Computed values

Within HSE06, F on O's site next to Sc on Hf's site in HfO2 (space group Pca21) (in its lowest form at each charge) (remark: not checked against measurements) is found to have a relaxation volume ΔV_rel of the 0 charge state of 0.4 Å³, a formation energy sensitivity to equibiaxial tensile strain in the (001) plane for the defect with charge 0, ∂E_form/∂ε of 6 meV/% and a ∂E_form/∂ε for [100] uniaxial loading with free lateral relaxation, tensile strain positive, charge 0 of 3 meV/%.